DFT results

When the (001) facet of Ca1 Ni1 Si2 [Cmcm] (7.8 Å slab) is calculated with PBEsol+DMFT, the maximum PM-phase persistent d-shell moment is 0.056 Bohr magnetons, the max. d-shell μ_inst is 0.978 Bohr magnetons and the mass enhancement factor is 1.084.

We ran PBEsol+DMFT on the (10-10) surface of TaFeB [P-62m] (15.3 Å film) and found that its maximum PM-phase persistent d-shell moment is 0.519 Bohr magnetons, its max. d-shell μ_inst is 1.894 Bohr magnetons and its mass enhancement factor is 1.448.

We ran PBEsol+DMFT on a 2D sheet of Cl2 Mn1 O2 Sn2 [C2/m] (2 layers thick) (remark: not the ground state) and found that its maximum PM-phase persistent d-shell moment is 4.835 Bohr magnetons and its max. d-shell μ_inst is 4.852 Bohr magnetons.

We ran PBEsol+DMFT on a neutral Ca vacancy in CaMnAsH [P4/nmm] (32-atom cell) and found that its maximum PM-phase persistent d-shell moment is 3.588 Bohr magnetons and its max. d-shell μ_inst is 3.747 Bohr magnetons.